First-principles data

formula, symmetry, method, excess enthalpy over a mechanical mixture of P4̄m2 GaAlP₂ and P4̄m2 GaAlAs₂ [meV/atom]
GaAlAsP, I212121, PET-MAD-S 1.6 (machine-learned potential), 4.060